{"compound": "amorphous In-Ga-Zn-O (In:Ga:Zn = 3:1:1)", "system": "In atom (neighbours O at 2.10, 2.16, 2.21, 2.33 and 2.41 Å; H at 1.93 Å; nearest metal Zn at 2.85 Å; 1.93 Å from the defect) at an O vacancy holding one H (charge 0; as H on metal; the missing O was bonded to 2 In and 1 Zn; nearest metals In at 1.9 Å, Zn at 2.0 Å, In at 2.5 Å, Ga at 3.3 Å and In at 3.5 Å)", "method": "LAK on r2SCAN geometries", "remark": "a learned potential made the glass; it may ionize in a larger cell; this form is never the stable one in HSE06", "Ns↑ − Ns↓ in the atom's PAW sphere [electrons]": 0.007, "atomic p spin population (PAW sphere) [electrons]": 0.009, "local d spin magnetization in the PAW sphere [electrons]": 0.003}
{"compound": "reduced-density amorphous InGaZnO₄ (ρ = 4.75 g cm⁻³)", "system": "O atom (neighbours Ga at 1.82 Å (which has 4 O), Zn at 1.94 Å (4 O), In at 2.16 Å (3 O); 3.03 Å from the defect) at an O vacancy (charge +1; the missing O was bonded to 2 In and 1 Zn; nearest metals In at 2.1 Å, Zn at 2.4 Å, Zn at 2.8 Å, Zn at 3.7 Å and Ga at 4.0 Å)", "method": "HSE06 on r2SCAN geometries", "remark": "a learned potential made the glass; this form is never the stable one in HSE06", "Ns↑ − Ns↓ in the atom's PAW sphere [electrons]": 0.011, "atomic p spin population (PAW sphere) [electrons]": 0.063}
{"compound": "a-InGaO (In:Ga = 1:2)", "system": "O atom (neighbours Ga at 1.86 Å (which has 3 O), Ga at 1.87 Å (4 O), Ga at 2.33 Å (5 O); 3.0 Å from the defect) at an O vacancy with one H 3.7 Å away (charge 0; as H on metal; the missing O was bonded to 3 Ga; the metals nearest to the vacant site are Ga at 1.7 Å, In at 2.2 Å, In at 2.3 Å, In at 3.0 Å and Ga at 3.4 Å)", "method": "HSE06 on r2SCAN geometries", "remark": "a learned potential made the glass; this form is never the stable one in HSE06", "Ns↑ − Ns↓ in the atom's PAW sphere [electrons]": 0.002, "atomic p spin population (PAW sphere) [electrons]": 0.035}
{"compound": "amorphous Ga-Zn oxide (Ga:Zn = 2:1)", "system": "Zn atom (neighbours O at 1.96, 1.98, 1.98, 2.02 and 2.36 Å; nearest metal Ga at 3.07 Å; 2.06 Å from the defect) at an O vacancy with one H 3.6 Å away (charge 0; as H on metal; the missing O was bonded to 2 Ga and 1 Zn; the metals nearest to the vacant site are Ga at 1.6 Å, Ga at 1.8 Å, Zn at 2.1 Å, Ga at 3.2 Å and Ga at 3.3 Å)", "method": "HSE06 on r2SCAN geometries", "remark": "a learned potential made the glass; this form is never the stable one in HSE06", "Ns↑ − Ns↓ in the atom's PAW sphere [electrons]": -0.001, "atomic p spin population (PAW sphere) [electrons]": -0.001, "local d spin magnetization in the PAW sphere [electrons]": 0.001}
{"compound": "a-GaZnO (Ga:Zn = 1:5)", "system": "O atom (neighbours Ga at 1.91 Å (which has 3 O), Zn at 1.92 Å (3 O), Zn at 2.04 Å (4 O), Zn at 2.33 Å (5 O); 3.12 Å from the defect) at an O vacancy holding one H (charge 0; as H on metal; the missing O was bonded to 1 Ga and 2 Zn; nearest metals Ga at 1.8 Å, Zn at 1.9 Å, Zn at 1.9 Å, Zn at 3.2 Å and Zn at 3.3 Å)", "method": "DFT (r2SCAN)", "remark": "a learned potential made the glass; it may ionize in a larger cell; this form is never the stable one in HSE06", "Ns↑ − Ns↓ in the atom's PAW sphere [electrons]": 0.010, "atomic p spin population (PAW sphere) [electrons]": 0.058}
{"compound": "a-GaZnO (Ga:Zn = 5:1)", "system": "Ga atom (neighbours O at 1.85, 1.88 and 1.90 Å; nearest metal Ga at 3.07 Å; 5.88 Å from the defect) with the most spin in its sphere at an O vacancy (charge +1; the missing O was bonded to 4 Ga; nearest metals Ga at 1.8 Å, Ga at 2.0 Å, Ga at 2.2 Å, Ga at 2.4 Å and Ga at 3.0 Å)", "method": "LAK on r2SCAN geometries", "remark": "a learned potential made the glass; this form is never the stable one in HSE06", "Ns↑ − Ns↓ in the atom's PAW sphere [electrons]": 0.167, "atomic p spin population (PAW sphere) [electrons]": 0.117, "local d spin magnetization in the PAW sphere [electrons]": -0.002}
{"compound": "a-GaZnO (Ga:Zn = 1:1)", "system": "H atom (neighbours Ga at 1.55 Å (which has 3 O); nearest O at 2.54 and 2.73 Å) at an O vacancy holding one H (charge 0; as H on metal; the missing O was bonded to 2 Ga and 1 Zn; nearest metals Ga at 1.8 Å, Ga at 1.8 Å, Ga at 3.5 Å, Zn at 3.6 Å and Zn at 3.6 Å)", "method": "DFT (r2SCAN)", "remark": "a learned potential made the glass; this form is never the stable one in HSE06", "Ns↑ − Ns↓ in the atom's PAW sphere [electrons]": 0.034}
{"compound": "amorphous In-Ga-Zn oxide (In:Ga:Zn = 1:2:1)", "system": "Ga atom (neighbours O at 1.94, 1.94, 2.00 and 2.09 Å; nearest metal Zn at 2.90 Å; 1.97 Å from the defect) with the most spin in its sphere at an O vacancy with two H 2.4 and 2.7 Å away (charge +1; as H2; the missing O was bonded to 1 In, 1 Ga and 1 Zn; the metals nearest to the vacant site are Ga at 2.0 Å, Zn at 2.0 Å, In at 2.9 Å, Ga at 3.1 Å and Ga at 3.2 Å)", "method": "DFT (r2SCAN)", "remark": "a learned potential made the glass; this form is never the stable one in HSE06", "Ns↑ − Ns↓ in the atom's PAW sphere [electrons]": 0.106, "atomic p spin population (PAW sphere) [electrons]": 0.108, "local d spin magnetization in the PAW sphere [electrons]": 0.007}
{"compound": "amorphous In-Ga-Zn-O (In:Ga:Zn = 3:1:2)", "system": "In atom (neighbours O at 2.06, 2.10, 2.13, 2.13 and 2.17 Å; nearest metal Zn at 2.87 Å; 6.23 Å from the defect) at an O vacancy holding one H (charge 0; as H on metal; the missing O was bonded to 2 In and 1 Ga; nearest metals Ga at 1.8 Å, In at 2.4 Å, In at 2.5 Å, Ga at 3.1 Å and Zn at 3.2 Å)", "method": "LAK on r2SCAN geometries", "remark": "a learned potential made the glass; it may ionize in a larger cell; this form is never the stable one in HSE06", "Ns↑ − Ns↓ in the atom's PAW sphere [electrons]": 0.003, "atomic p spin population (PAW sphere) [electrons]": 0.001, "local d spin magnetization in the PAW sphere [electrons]": 0.001}
{"compound": "amorphous In-Ga-Zn oxide (In:Ga:Zn = 1:4:1)", "system": "Ga atom (neighbours O at 1.86, 1.88, 1.90, 2.05 and 2.10 Å; nearest metal Zn at 3.08 Å; 4.56 Å from the defect) at an O vacancy with one H 3.7 Å away (charge 0; as H on metal; the missing O was bonded to 3 Ga; the metals nearest to the vacant site are Ga at 1.5 Å, Zn at 2.1 Å, Ga at 2.6 Å, Ga at 3.1 Å and In at 4.0 Å)", "method": "HSE06 on r2SCAN geometries", "remark": "a learned potential made the glass; this form is never the stable one in HSE06", "Ns↑ − Ns↓ in the atom's PAW sphere [electrons]": 0.001, "atomic p spin population (PAW sphere) [electrons]": 0.001, "local d spin magnetization in the PAW sphere [electrons]": 0.000}
{"compound": "amorphous In-Ga-Zn-O (In:Ga:Zn = 5:1:6)", "system": "In atom (neighbours O at 2.04, 2.08, 2.12, 2.25 and 2.25 Å; nearest metal Zn at 3.03 Å; 4.82 Å from the defect) at an O vacancy holding one H (charge 0; as H on metal; the missing O was bonded to 2 In and 2 Zn; nearest metals In at 1.6 Å, In at 2.1 Å, Zn at 2.3 Å, Zn at 3.1 Å and Zn at 3.5 Å)", "method": "DFT (r2SCAN)", "remark": "a learned potential made the glass; it may ionize in a larger cell; this form is never the stable one in HSE06", "Ns↑ − Ns↓ in the atom's PAW sphere [electrons]": 0.003, "atomic p spin population (PAW sphere) [electrons]": 0.002, "local d spin magnetization in the PAW sphere [electrons]": 0.000}
{"compound": "amorphous In-Ga-Zn-O (In:Ga:Zn = 1:1:2)", "system": "In atom (neighbours O at 2.14, 2.16, 2.19, 2.24 and 2.46 Å; H at 1.87 Å; nearest metal Zn at 2.97 Å; 1.87 Å from the defect) at an O vacancy holding one H (charge 0; as H on metal; the missing O was bonded to 3 In and 1 Zn; nearest metals Zn at 1.9 Å, In at 2.0 Å, In at 2.3 Å, In at 2.6 Å and Zn at 3.7 Å)", "method": "DFT (r2SCAN)", "remark": "a learned potential made the glass; it may ionize in a larger cell; this form is never the stable one in HSE06", "Ns↑ − Ns↓ in the atom's PAW sphere [electrons]": 0.033, "atomic p spin population (PAW sphere) [electrons]": 0.027, "local d spin magnetization in the PAW sphere [electrons]": 0.006}